Computed values

## AlN (Fm-3m), +0.8% uniaxial strain along [111]
GLLB-SC results
calculated band gap: 7.64 eV
measured: unstrained AlN (hexagonal): band gap = 6.2 eV (300 K, direct)

## ZnRhCuSi (F-43m)
LDA results
density of states within about 0.2 eV of the Fermi level: 0.412 states/eV per atom
mean Fermi velocity: 7.372 10⁵ m/s

## orthorhombic ordered GaP₀.₄As₀.₄Sb₀.₂ (Imm2)
LDA results
formation energy: -0.28 eV per atom

## NaTaN2 (R-3m)
PBEsol results
volume: 11.8 Å³ per atom